Zr2NbCN2 (110) surface (I4/mmm, no. 139), 9.0 Å film; r²SCAN+rVV10; density of states within about 0.2 eV of the Fermi level 0.370 states/eV per atom
FeCoNi2 (10-10) surface (P-3m1, no. 164), 4.3 Å film; HSE; density of states within about 0.2 eV of the Fermi level 0.306 states/eV per atom; spin polarisation near the Fermi level -26.36 %; largest spin moment on one atom 3.252 μB